Crystal, Symmetry, Method, Bulk modulus [GPa]
ZrPd2Cu, I4/mmm, MACE-MPA-0 (machine-learned potential), 160
La2SnSi3Sb2, Fmmm, PET-OMat-S (machine-learned potential), 62
CsSrScI6, P312, PET-OMAD-S (machine-learned potential), 9
InGaAl3Sb5, Imm2, PET-OMAD-S (machine-learned potential), 48
Y3CuAl3Ge2, P-62m, PBEsol, 90
CaPtBN, P4/nmm, PBEsol, 152
Zn2SeTe, P3m1, LDA, 62
LiAgGa2Se4, I-42m, PBEsol, 49